Calculations on the N_{O} defect in B1 zinc oxide (1 out of 16) with DFT-PBE yield an a-axis lattice constant of 4.330 Å, an average nearest-neighbor distance at the 6-coordinate dopant site of 2.124 Å and a relative change in volume per atom of 0.043 %.